Crystal & Symmetry & Case & Method & Remark & Result \\
\hline
m-phase HfO2(001) on an amorphous SiO2 layer & - & O atom (bonded to 3 Si at 1.73 to 1.89 Å; 5.3 Å from the defect's centre; 2.9 Å into the amorphous SiO2 from the interface) at an O vacancy (charge +2; 3.4 Å into the amorphous SiO2 from the interface) in a stack & HSE06 ΔSCF & atoms' shifts narrowly missed their lab check; one small model of the interface; atoms move off their sites & E_B(O 1s, with defect) − E_B(O 1s, same atom without defect) 2.95 eV \\
SiO2 layer on the (1-100) surface of GaN & - & O atom (bonded to 2 Si at 1.66 to 1.85 Å and 1 Ga at 1.93 Å; 4.0 Å from the defect's centre; 0.5 Å into the amorphous SiO2 from the interface) at an O vacancy (charge +2; 1.4 Å into the amorphous SiO2 from the interface) in a stack & HSE06 ΔSCF & atoms' shifts narrowly missed their lab check; one small model of the interface; not converged with the cell's size & E_B(O 1s, with defect) − E_B(O 1s, same atom without defect) 2.89 eV \\
a-In–Ga–Zn–O with cation ratio In:Ga:Zn = 1:3:6 & - & O atom (of a hydroxyl; neighbours Ga at 1.87 Å (which has 4 O), Zn at 2.00 Å (4 O); H at 1.001 Å; 1.0 Å from the defect) at interstitial H (charge -1; as a hydroxyl; nearest metals Ga at 2.5 Å, Zn at 2.5 Å, In at 3.0 Å, In at 3.0 Å and Ga at 3.0 Å) & r2SCAN ΔSCF & a learned potential made the glass; it may ionize in a larger cell; metals trap two of the electrons, and in HSE06 such forms are almost never as stable as charge +1; without the cell's charged background, about 0.2 eV higher per unit of positive charge & ΔBE(O 1s) relative to the O mean in the defect-free film 0.79 eV \\
non-crystalline Ga-Zn oxide of metal composition Ga:Zn = 5:1 & - & O atom (of a hydroxyl; neighbours Ga at 1.90 Å (which has 4 O), Ga at 2.04 Å (5 O); H at 0.982 Å; 0.98 Å from the defect) at interstitial H (charge +1; as a hydroxyl; nearest metals Ga at 2.3 Å, Ga at 2.4 Å, Ga at 2.6 Å, Zn at 2.6 Å and Ga at 3.1 Å) & r2SCAN ΔSCF & a learned potential made the glass; without the cell's charged background, about 0.2 eV higher per unit of positive charge & ΔBE(O 1s) relative to the O mean in the defect-free film 1.57 eV \\
a-In–Ga–Zn–O with cation ratio In:Ga:Zn = 1:3:2 & - & O atom (neighbours Ga at 1.91 Å (which has 5 O), Ga at 1.92 Å (4 O), Zn at 1.97 Å (4 O), Ga at 2.28 Å (5 O); 3.67 Å from the defect) at interstitial H (charge -1; as H on metal; nearest metals Ga at 1.8 Å, Zn at 1.8 Å, Zn at 2.8 Å, In at 2.9 Å and Ga at 3.1 Å) & HSE06 ΔSCF on r2SCAN geometries & not checked against measurements; a learned potential made the glass; usually not the lowest form at this charge; without the cell's charged background, about 0.2 eV higher per unit of positive charge & ΔBE(O 1s) relative to the O mean in the defect-free film -0.62 eV \\
amorphous InGaZnO4 of low density (4.75 g/cm³) & - & O atom (of those within 4 Å) whose 1s level changes most at an O vacancy holding one H (charge -1; with two electrons trapped on metals) & r2SCAN ΔSCF & not checked against measurements; a learned potential made the glass; without the cell's charged background, about 0.2 eV higher per unit of positive charge; most sites may ionize in a larger cell; some sites aren't minima in HSE06; some sites include a lasting rearrangement of the glass; most sites are probably less stable than at charge +1 & O 1s BE shift vs. the defect-free film's O mean (average of 26 sites) -0.63 eV; ΔBE(O 1s) relative to the O mean in the defect-free film (min of 26 sites) -1.39 eV; O 1s BE shift vs. the defect-free film's O mean (highest of 26 sites) 0.18 eV; relative O 1s binding energy (O mean in the defect-free film set to zero), mean across the 3 sites with 2 In + 1 Ga coordination -0.41 eV; mean O 1s binding energy of the 3 sites bound to 2 In, 1 Ga and 1 Zn minus that of all O atoms in the defect-free film -0.49 eV \\
adsorbate-free Cu (111) facet & - & O atom (in NO2; bonded to N, and to Cu of the surface; one of 2 alike) of reacted HNO3 (split into NO2 (on Cu) and OH (on Cu)), coverage 1.14 × 10¹⁴ cm⁻² & PBEsol ΔSCF on r2SCAN+rVV10 geometries & not checked against measurements; other products may be lower & ΔBE(O 1s) vs. O bonded to N in HNO3(g) (adsorbate-free surface work function Φ added) -3.96 eV \\
bare β-Si3N4(0001) & - & O atom (bonded to C, and to Si of the surface; accepting an H bond from O) of intact adsorbed hexafluoroacetylacetone (enol), coverage 0.67 per nm² & PBEsol ΔSCF on r2SCAN+rVV10 geometries & not checked against measurements; the surface is metastable, as it has a lower form; at best metastable, as a reacted form is lower & ΔE_B(O 1s) vs. O bonded to C in gas-phase Hhfac -0.72 eV \\
hafnium zirconate & Pc & Ta-O pair (Ta_Hf–O_i), polar orthorhombic phase, Hf and Zr in alternate (001) planes, charge -1, atom: O with 1 Ta at 2.04 Å, 2 Zr at 2.10 to 2.12 Å and 5 O at 2.29 to 2.52 Å, part of the defect & r2SCAN ΔSCF & such values missed their lab check & O 1s core-level shift with respect to the site-averaged pristine bulk value -0.71 eV; O 1s initial-state CLS vs. site-averaged O in the defect-free host -0.54 eV; screening contribution to the O 1s binding-energy shift vs. the oxygen site average in the pristine crystal -0.17 eV \\
silanol-terminated SiO2 (α-cristobalite, (101) face) with 4.9 single ≡Si–OH sites per nm² & - & O atom (in C3H9O4Si; bonded to O and C) of the adsorbed product of the step O-SiHMe(OEt)* + O3 → O-SiH(OEt)(OOOMe)* (earlier: SiHMe(OEt)2 binds at O-H and loses OEt as EtOH), coverage 0.61 × 10¹⁴ cm⁻² & r2SCAN ΔSCF on r2SCAN+rVV10 geometries & not checked against measurements; the product may have lower forms; less sure, as electrons probably drifted into a level that the hole pulls down & chemical shift ΔE_b of the oxygen 1s binding energy relative to oxygen bonded to oxygen in O3 vapour -2.11 eV; final-state effect on the oxygen 1s core-level shift from oxygen bonded to another O atom in an isolated O3 molecule -1.36 eV \\
amorphous In-Ga-Zn oxide (In:Ga:Zn = 2:1:1) & - & O atom (of a hydroxyl; neighbours In at 2.18 Å (which has 5 O), In at 2.30 Å (6 O), In at 2.31 Å (5 O); H at 0.973 Å; 0.97 Å from the defect) at an O vacancy holding two H (charge +2; as one H on metal and a hydroxyl; the missing O was bonded to 1 In, 2 Ga and 1 Zn; nearest metals Ga at 1.7 Å, Zn at 2.0 Å, In at 2.2 Å, Ga at 2.9 Å and In at 3.8 Å) & LAK ΔSCF on r2SCAN geometries & a learned potential made the glass; without the cell's charged background, about 0.2 eV higher per unit of positive charge & ΔBE(O 1s) relative to the O mean in the defect-free film 1.75 eV \\
a-In–Ga–Zn–O with cation ratio In:Ga:Zn = 3:2:1 & - & O atom (of a hydroxyl; neighbours Zn at 2.01 Å (which has 4 O), Ga at 2.03 Å (5 O), Zn at 2.12 Å (4 O); H at 0.992 Å; 0.99 Å from the defect) at interstitial H (charge +1; as a hydroxyl; nearest metals Ga at 2.4 Å, Zn at 2.4 Å, Zn at 2.6 Å, In at 2.6 Å and In at 2.7 Å) & HSE06 ΔSCF on r2SCAN geometries & a learned potential made the glass; without the cell's charged background, about 0.2 eV higher per unit of positive charge & ΔBE(O 1s) relative to the O mean in the defect-free film 0.87 eV \\